First-principles data

TaTi<sub>3</sub>N<sub>4</sub> (R-3m) was studied in r2SCAN, where its B<sub>0</sub> equals 306 GPa.

Within r2SCAN, GeBr<sub>2</sub> (R-3m) is found to have a magnetic moment per atom of 0.00 μB/atom.